Calculated properties

Formula; Symmetry; System; Method; Remark; Result
bare CoSi₂(111) slab whose topmost trilayer is Si–Co–Si; -; "surface Co atom (bonded to 7 Si, and to C of the adsorbate; 0.4 Å below the adsorbate-free surface's top heavy atom) beside reacted EtCOOH (split into C3H5O (on Co and Si) and OH (on Si)), θ = 0.91 nm⁻²"; RPBE ΔSCF on r²SCAN+rVV10 geometries; "its lab check passed, but had no case like this; other products may be lower"; core-level Co 2p3/2 binding-energy shift (relative to the substrate's own line) 0.37 eV
cleavage of a bond to I in SiI₃N(C(CH₃)(NCH₃))(CH₃)* forming SiI₂N(C(CH₃)(NCH₃))(CH₃)* and I* on δ-Ni₂Si(100) with Ni termination (lattice constants b < a < c); -; -; harmonic transition-state theory on optB88-vdW//rev-vdW-DF2; "the same calculation in rev-vdW-DF2 missed its lab check on barriers; a lower, chelated state may have been missed"; "log10 of the forward rate constant in s⁻¹ (200 °C) 10.7; log10 of the forward rate constant in s⁻¹ (300 °C) 11.1; log10 of the forward rate constant in s⁻¹ (400 °C) 11.3"
hcp ruthenium; #194; substitutional molybdenum atom; r2SCAN; the same calculation in PBEsol missed its lab check; "lowest principal value of the elastic dipole (positive if it expands the crystal) 3.8 eV; middle principal value of the elastic dipole (positive if it expands the crystal) 3.8 eV; highest principal value of the elastic dipole (positive if it expands the crystal) 4.7 eV"
CoSi; P213; interstitial N; r²SCAN + defect scattering theory; "not checked against measurements; only the initial slope, as a whole at.% may add far less; it's magnetic in only some functionals; may not be converged with the cell's size"; residual resistivity in the dilute limit 1110 μΩ cm per at.%
a single Ru adatom on Mo(211); -; -; transition-state theory on PBEsol with r²SCAN+rVV10's prefactor; the same calculation in r2SCAN+rVV10 missed its lab check on barriers; "rate per path of hopping in the second easiest direction (25 °C) 8.5e-21 s⁻¹; rate per path of hopping in the second easiest direction (100 °C) 2.6e-14 s⁻¹; rate per path of hopping in the second easiest direction (250 °C) 6.7e-07 s⁻¹; rate per path of hopping in the second easiest direction (400 °C) 0.0084 s⁻¹"
SiH₃CH₃ adsorbed on Si-terminated IrSi(011) (axes b < a < c); -; -; optB88-vdW//rev-vdW-DF2; the same calculation in rev-vdW-DF2 missed its lab check on binding energies; "harmonic free energy of adsorption at 10 Pa (200 °C) 0.68 eV; harmonic free energy of adsorption at 10 Pa (300 °C) 0.89 eV; harmonic free energy of adsorption at 10 Pa (400 °C) 1.11 eV"
(111)-oriented Si slab with each top Si atom singly terminated by Cl; -; recoil ejection of SiCl from the surface, single trajectory, recoil energy 8.435 eV, whole SiCl group kicked along the outward surface normal, 3 Si–Si bonds to the surface, group's Si atom 2.06 Å below the topmost atom, 1.15 nm² cell, 0 K; r²SCAN molecular dynamics; -; "magnetic moment within the SiCl's atomic spheres (at 10.17 fs) 0.00 μB; magnetic moment within the SiCl's atomic spheres (at 21.46 fs) 0.00 μB; magnetic moment within the SiCl's atomic spheres (at 36.68 fs) 0.00 μB; magnetic moment within the SiCl's atomic spheres (at 53.64 fs) 0.15 μB; magnetic moment within the SiCl's atomic spheres (at 78.43 fs) 0.10 μB; magnetic moment within the SiCl's atomic spheres (at 106.38 fs) 0.12 μB"
intermediate in the aqueous cleavage of the Si-Si bond of SiH-Si under the dimer of a nine-atom cage cut from Si(100) and capped with H (a cluster model of silicon) by water; -; "3 further explicit waters, in pure water, direct path with no adduct; at this point: with the bond broken and a new group on the center"; ωB97M-V/SMD//B3LYP-D4; -; "intrinsic atomic orbital charge on the central Si 0.68 e; intrinsic atomic orbital charge on the leaving Si -0.29 e; Si-O Wiberg bond order (new bond) 0.72"
amorphous HfO₂ with 6.7×10¹⁴ OH/cm²; -; "reaction C6H15OSi* + H* → C6H16OSi at a full inhibitor layer of butyl(dimethylamino)dimethylsilane (bound by SiMe2(nBu)(NMe2) + H* → SiC6H15* + C2H7N; 2.5 per nm²), 1.19 nm² of surface per supercell"; r²SCAN+rVV10; "crowded by its periodic images; one patch of a glass that a learned potential made"; "Bader charge of the reacting Hf atom at the transition state 2.71 e; Bader charge of the reacting H atom at the transition state 0.62 e"
H-adatom-decorated Co_W in isolated 1L 2H-WS₂; -; -; r²SCAN+rVV10; such values missed their lab check; "transition level above valence band (-1/-2) 2.38 eV; transition level below conduction band (-1/-2) -0.41 eV; transition level relative to the vacuum level (-1/-2) -3.57 eV"
the reaction CH4* → CH3* + H* on Al/Co-terminated CoAl(110); -; -; harmonic transition-state theory on optB88-vdW//rev-vdW-DF2; the same calculation in rev-vdW-DF2 missed its lab check on barriers; "log10 of the forward rate constant in s⁻¹ (200 °C) 4.3; log10 of the forward rate constant in s⁻¹ (300 °C) 5.4; log10 of the forward rate constant in s⁻¹ (400 °C) 6.2; log10 of the backward rate constant in s⁻¹ (300 °C, per site at unit coverages) 4.6; log10 of the reaction probability per collision from the gas (300 °C) -5.9"
densified a-SiO₂; -; one He atom, most stable site in a single supercell, center 2.64 Å from the nearest unperturbed host atom, shortest guest–host distance d(He–O) = 2.68 Å, static; r²SCAN+rVV10; the glass is a bond-switching model; "Bader charge of He -0.02 e; largest displacement of an atom of the glass 0.04 Å; strain energy of the glass 0.00 eV"
WSi2; I4/mmm; Al migration by the vacancy mechanism, on Si's site, paired with a vacancy of Si, rich limits set by the pure elements or spontaneous vacancies, ignoring other compounds; RPBE on r²SCAN geometries; "the same calculation in r2SCAN missed its lab check; may not be converged with the cell's size; diffusion in real samples may be far faster"; "activation energy of diffusion with equilibrium vacancies (W-rich) 2.10 eV; activation energy of diffusion with equilibrium vacancies (Si-rich) 2.56 eV"
CH₃CH_ads → CH₃C_ads + H_ads on silicon-terminated NbSi₂(101̄2); -; -; harmonic transition-state theory on RPBE//rev-vdW-DF2; -; "log10 of the forward rate constant in s⁻¹ (200 °C) 8.2; log10 of the forward rate constant in s⁻¹ (300 °C) 9.1; log10 of the forward rate constant in s⁻¹ (400 °C) 9.7; log10 of the backward rate constant in s⁻¹ (300 °C, per site at unit coverages) 7.2"
amorphous InGaZnO₄ with a low mass density of 5.53 g cm⁻³; -; "In atom (neighbours O at 2.06, 2.15, 2.20, 2.22, 2.23 and 2.23 Å; nearest metal Zn at 3.07 Å; 5.24 Å from the defect) at an O vacancy holding one H (charge 0; as H on metal; the missing O was bonded to 2 In and 1 Zn; nearest metals Zn at 1.9 Å, In at 2.2 Å, In at 2.2 Å, In at 3.2 Å and Zn at 3.2 Å)"; r2SCAN; "a learned potential made the glass; it may ionize in a larger cell; this form is never the stable one in HSE06"; "net s spin on the atom (in its PAW sphere) 0.002 electrons; net p spin on the atom (in its PAW sphere) 0.000 electrons; net d spin on the atom (in its PAW sphere) 0.001 electrons"
gaseous Cu(hfac)(CO); -; hfac: hexafluoroacetylacetonato; PBE0-D3(BJ); -; "dipole moment 2.34 D; HOMO energy -7.76 eV; calculated HOMO-LUMO gap 5.15 eV; zero-point energy 197.7 kJ/mol; standard entropy at 298 K 524 J/(mol K); harmonic wavenumber of the strongest infrared band 2222 cm-1"
gaseous Co(CO)(NO)(CNMe); -; name: carbonyl(methyl isocyanide)(nitrosyl)cobalt; binary-encounter-Bethe (BEB) theory on Hartree-Fock orbitals with an ωB97M-V threshold; "not checked against measurements; its ionization threshold is unsure; Hartree-Fock's electronic state may differ from DFT's; spin-contaminated"; "electron-impact ionization rate coefficient (Maxwellian electrons, kT = 2 eV) 5.1e-16 m³/s; electron-impact ionization rate coefficient (Maxwellian electrons, kT = 3 eV) 2.7e-15 m³/s; electron-impact ionization rate coefficient (Maxwellian electrons, kT = 5 eV) 1.5e-14 m³/s; electron-impact ionization rate coefficient (Maxwellian electrons, kT = 10 eV) 7.7e-14 m³/s"
the gas-phase dissociative electron attachment e⁻ + WMe6 → WMe5 + CH3⁻; -; -; r²SCAN-D4//ωB97X-D3(BJ); not checked against measurements; thermochemical threshold energy at 0 K 1.50 eV
adlayer of MeCp on Al/Sc-terminated Al3Sc(111); -; slab area 2.03 × 10⁻¹⁴ cm² per cell; r²SCAN+rVV10//rev-vdW-DF2; "not checked against measurements; the surface itself rearranges"; "mean formation energy per adsorbate (2.5 per nm², against CH4(g) and H2(g)) 5.95 eV; mean formation energy per adsorbate (3.0 per nm², against CH4(g) and H2(g)) 6.08 eV; mean formation energy per adsorbate (3.4 per nm², against CH4(g) and H2(g)) 6.27 eV; mean formation energy per adsorbate (3.9 per nm², against CH4(g) and H2(g)) 6.63 eV"
gas-phase oxidative addition RhCp + NH3 → RhH(NH2)Cp; -; -; ωB97M-V//ωB97X-D3(BJ); -; "Eckart tunneling factor at the highest transition state (100 °C, triplet path) 2.2; Eckart tunneling factor at the highest transition state (200 °C, triplet path) 1.6; Eckart tunneling factor at the highest transition state (300 °C, triplet path) 1.4; Eckart tunneling factor at the highest transition state (400 °C, triplet path) 1.3"
splitting of Al(CH₂CHCH₂)(C₂H₅)* into Al(C₂H₅)* + CH₂CHCH₂* on the mixed aluminum/iridium-terminated IrAl(110) surface; -; -; optB88-vdW//rev-vdW-DF2; this method puts whole depositions too far uphill; reaction energy (each species adsorbed separately) -0.47 eV
hexafluoroacetylacetone (enol) adsorbed on bare α-Al2O3(0001); -; coverage 0.73 per nm², reacted: split into C5HO2F6 (on Al) and H (on O), 1 O-H bond opened; rev-vdW-DF2//r²SCAN+rVV10; "not checked against measurements; other products may be lower"; reactive adsorption energy from the gas (negative if exothermic) -2.71 eV
amorphous In-Ga-Zn oxide (In:Ga:Zn = 1:3:6); -; O atom (bonded to 1 In and 3 Zn at 1.92 to 2.13 Å), defect-free, quenched sample 4; r2SCAN; "such values missed their lab check; a learned potential made the glass"; "quadrupole coupling C_Q of ¹⁷O -3.24 MHz; field-gradient asymmetry η 0.19"
vacuum-separated ZrO₂ (111) slab containing 5 cation planes and constructed from the non-centrosymmetric orthorhombic structure (space group Pca2_1); -; polar axis ∥ c, 1×2 cell (92 Å²), F⁻ added on the (+) face and O→F substitution on the (−) face, 3 each per cell; r²SCAN+rVV10; not checked against measurements; "mean bond length of F bound to 2 cations (at the polarization's negative face) 2.18 Å; mean Bader charge of F bound to 2 cations (at the polarization's negative face) -0.79 e; mean bond length of O bound to 2 cations (at the polarization's negative face) 2.00 Å; mean Bader charge of O bound to 2 cations (at the polarization's negative face) -1.27 e; mean bond length of O bound to 3 cations (at the polarization's negative face) 2.16 Å; mean Bader charge of O bound to 3 cations (at the polarization's negative face) -1.33 e"